Simulation summary

Calculations on a (110)-oriented surface of Zn3WZr4 (space group P4/mmm) (d_slab = 4.7 Å) with DFT-r2SCAN yield an average distance from each atom to its closest neighbor of 2.765 Å, an extent of the slab's atomic coordinates along the surface normal of 3.046 Å and a shortest interatomic distance of 2.693 Å.
With RS-DDH, we obtain for a Ti_La center in orthorhombic perovskite lanthanum gallium oxide (substituted fraction x = 1/8) a theoretical energy of the lowest unoccupied state relative to the highest occupied state of 3.496 eV, a net spin magnetic moment per cell of 1 Bohr magnetons and a maximum local spin moment of 0.831 Bohr magnetons.
Calculations on a (010)-oriented surface of Ru2Cr (space group Pnma) (d_slab = 4.0 Å) with vdW-DF2 yield a WF of 4.65 eV.
Calculations on BiSnAg (space group R-3m) with DFT-r2SCAN yield a theoretical bandgap of 0.00 eV.
With DFT-PBEsol, we obtain for an As_P center (next to 4 Cu and 3 Zr) in Cu2Zr2P3 (space group P-1) (substituted fraction x = 1/12) an average DOS within approximately ±0.4 eV of the Fermi level of 0.372 states/eV per atom.
Calculations on a (010)-oriented surface of AgCoLa2 (space group P2_1/m) (d_slab = 8.9 Å) with DFT-HSE06 yield a theoretical bandgap of 0.00 eV.
Calculations on a neutral V_Si center (next to 1 Ni, 3 Si and 3 Ti) in Ni2TiSi6 (space group P-3m1) (supercell size: 36 atoms) with OFR2 yield an average DOS within approximately ±0.4 eV of the Fermi level of 0.330 states/eV per atom.
Calculations on SnMgKCsS4 (space group I222) with DFT-PBEsol yield a polycrystalline longitudinal sound velocity of 3.488 km/s, a vt (polycrystal) of 1.932 km/s and a Debye characteristic temperature from elastic data of 213.8 K.
With DFT-r2SCAN, we obtain for a film, in (001) orientation, of CaIrO3 (calcium iridate) (around 10 Å in thickness) an average DOS within approximately ±0.2 eV of the Fermi level of 0.670 states/eV per atom.
With DFT (LDA), we obtain for a (10-11)-oriented surface of 2H-elemental silicon (10.3 Å layer with hydrogen surface passivation) a valence band maximum below the vacuum level of 4.71 eV.
With PET-OMAD-S (machine-learned potential), we obtain for a (110)-oriented surface of CuAu2Pd2 (space group C2/m) (d_slab = 3.5 Å) a surface formation energy of 1.60 J/m2.
Calculations on ZnRhF6 (space group R-3) with DFT-r2SCAN yield a net magnetization of 0.12 μB/atom.